Simulation summary

At the HSE06 hybrid DFT level, the strontium bismuth sulfide Sr2Bi2S5 (Pnma, no. 62) shows a calculated band gap E_g of 2.13 eV.